{"compound": "1T-titanium disulphide", "space_group": "P3̄m1, trigonal", "system": "Ta dopant on a Ti site, 1 of 9 replaced", "method": "r2SCAN", "remark": "doubtful", "density of states within about 0.4 eV of the Fermi level [states/eV per atom]": 0.203}
{"compound": "inverse Heusler Mn2RuSi", "space_group": "F-43m", "system": "neutral Mn vacancy (next to 4 Mn and 4 Si), 32-atom cell", "method": "PBEsol", "remark": "doubtful", "density of states within about 0.4 eV of the Fermi level [states/eV per atom]": 0.550, "spin polarisation near the Fermi level [%]": 69.42, "net spin moment of the cell [μB]": 15.2, "largest spin moment on one atom [μB]": 2.661}
{"compound": "CoNiSi₄", "space_group": "R3̄m, rhombohedral", "system": "neutral Ni self-interstitial, 24-atom host supercell", "method": "LDA", "density of states within about 0.4 eV of the Fermi level [states/eV per atom]": 0.211}
{"compound": "Cs2TiPS", "space_group": "P2/m", "system": "Se substituting for P, 1 in 5", "method": "PBEsol", "density of states within about 0.4 eV of the Fermi level [states/eV per atom]": 0.718, "spin polarisation near the Fermi level [%]": 47.60, "net spin moment of the cell [μB]": 7.407, "largest spin moment on one atom [μB]": 1.478}
{"compound": "A15 Ti₃Au", "method": "rev-vdW-DF2", "density of states within about 0.4 eV of the Fermi level [states/eV per atom]": 1.116}
{"compound": "NbHfTe₄", "space_group": "P6̄m2, hexagonal", "method": "r2SCAN+rVV10", "density of states within about 0.4 eV of the Fermi level [states/eV per atom]": 0.537}
{"compound": "Hf₃InN₄", "space_group": "Pm3̄m, cubic", "method": "LDA", "density of states within about 0.4 eV of the Fermi level [states/eV per atom]": 0.291}
{"compound": "NbTiS₄", "space_group": "P6̄m2, hexagonal", "system": "neutral S vacancy (next to 3 Ti), 24-atom host supercell", "method": "LDA", "remark": "doubtful: the cells may differ in a second way, such as a distortion that only some of them made, so their differences needn't come from the stated change", "density of states within about 0.4 eV of the Fermi level [states/eV per atom]": 0.492}
{"compound": "L12 yttrium trialuminide", "system": "Pb dopant on an Al site, 1 of 24 replaced", "method": "r2SCAN", "density of states within about 0.4 eV of the Fermi level [states/eV per atom]": 0.310}
{"compound": "VMoN2", "space_group": "P-3m1", "method": "PBEsol", "density of states within about 0.4 eV of the Fermi level [states/eV per atom]": 0.450}
{"compound": "Hf₅C₂N₃", "space_group": "C2/m, monoclinic", "method": "PBE", "density of states within about 0.4 eV of the Fermi level [states/eV per atom]": 0.240}
{"compound": "TiMoSe4", "system": "sheet", "method": "LDA", "density of states within about 0.4 eV of the Fermi level [states/eV per atom]": 0.618}
{"compound": "Si₂CGe", "space_group": "R3m, rhombohedral", "system": "neutral C antisite on the Si site (next to 1 C), 28-atom host supercell", "method": "LDA", "density of states within about 0.4 eV of the Fermi level [states/eV per atom]": 0.069}
{"compound": "Ru2Al3", "space_group": "I4/mmm", "system": "Ga substituting for Al (next to 9 Al and 5 Ru), 16.7% Ga", "method": "PW91", "density of states within about 0.4 eV of the Fermi level [states/eV per atom]": 0.355}
{"compound": "NbTi₃Si₄", "space_group": "Pmmm, orthorhombic", "system": "neutral Si antisite on the Ti site (site 2 of 3), 32-atom host supercell", "method": "PBE", "density of states within about 0.4 eV of the Fermi level [states/eV per atom]": 0.568}
{"compound": "ordered Si₂.₅Ge₀.₅C₂", "space_group": "Cm, monoclinic", "method": "AM05", "density of states within about 0.4 eV of the Fermi level [states/eV per atom]": 0.088}